First-principles data

SrCaZnAl (F-43m) was studied in DFT (r2SCAN), where its Re(ε) at 633 nm equals -1.6 and its ε<sub>2</sub> at 633 nm equals 17.
Within DFT (r2SCAN), Pd<sub>3</sub>AuAl<sub>2</sub> (P2<sub>1</sub>/m) is found to have a Re(ε) at 633 nm of -9.5 and an ε<sub>2</sub> at 633 nm of 13.